First-principles data

mBEEF predicts that Pt substituting for Ge in orthorhombic CuGeO3 (Pmma) (1 in 8) (remark: not the ground state; doubtful: it includes the strain energy of another functional's geometry) has a substitution energy of 7.80 eV.

BEEF-vdW gives Nb3B2 (P4/mbm) (remark: doubtful: it includes the strain energy of another functional's geometry) a ΔHf of -0.67 eV atom⁻¹.

HSE06+D3(BJ) gives a sheet of Hf2TaSe6 (C2/m) (1 layer) (remark: doubtful: it includes the strain energy of another functional's geometry) a ΔHf of -1.11 eV atom⁻¹.

HSE06 predicts that the (100) surface of Sc2Pt5Zn (Pbam) (13.9 Å film) has an E_vac − EF of 4.01 eV.

PBEsol predicts that the (100) surface of Hf2Au3 (P4/nmm) (8.8 Å film) has a mean density of states in a window of roughly ±0.2 eV centred on EF of 0.578 states/eV per atom.

HISS gives a neutral missing Y atom (v_Y) in Y3PtAl3Si2 (P-62m) (27-atom cell) a mean density of states in a window of roughly ±0.4 eV centred on EF of 0.251 states/eV per atom.

PBEsol gives a Sn-on-Si substitution (Sn_Si) in Ti8Si2C3N3 (P-3m1) (16.7% Sn) a mean density of states in a window of roughly ±0.4 eV centred on EF of 0.325 states/eV per atom.

HSE12 predicts that ScAl2B3N6 (Cm) has a calculated max. energy gap near EF of 4.731 eV and a calculated highest occupied to lowest unoccupied eigenvalue gap of 4.731 eV.

HISS+SOC gives the (11-20) surface of dihafnium sulfide (P-3m1) (10.3 Å film) a mean density of states in a window of roughly ±0.2 eV centred on EF of 0.343 states/eV per atom.

r2SCAN predicts that TaNb2MoAs8 (Pm) has an average distance d_avg from Ta to the 11 nearest atoms of 2.852 angstrom and an average distance d_avg from Mo to the 11 nearest atoms of 2.831 angstrom.

WC gives Ca2NiN2 (I4/mmm) a largest local magnetic moment (spin contribution) of 0.967 μ_B.

HSE12s gives the (101) surface of Ta3B2 (P4/mbm) (4.3 Å film) an E_vac − EF of 3.79 eV.

HSE06 gives the (001) surface of Cu5Zn6 (Immm) (11.3 Å film) (remark: doubtful: it includes the strain energy of another functional's geometry) a surface formation energy of 1.13 J/m².

r2SCAN gives Zn3Se2Te (P3m1) an a of 4.109 angstrom and a lattice constant c of 20.24 angstrom.

r2SCAN gives neutral antisite Ga on the Pd sublattice (Ga_Pd) in CaPtPdGa2 (P4/nmm) (30-atom cell) an average outward displacement of the defect's nearest neighbors of 0.045 angstrom and a maximum host-atom displacement Δr_max of 0.063 angstrom.

HSE06 gives the (010) surface of LuHOSe (P21/m) (3.9 Å film) a separation of the film's two opposite outermost atomic planes of 4.195 angstrom and a shortest interatomic contact of 0.959 angstrom.